Crystal & Space group & Functional & Cell volume per atom [Å³/atom] \\
\hline
HgAg2SiSe4 & Pmn21 & r²SCAN+rVV10 & 25.3 \\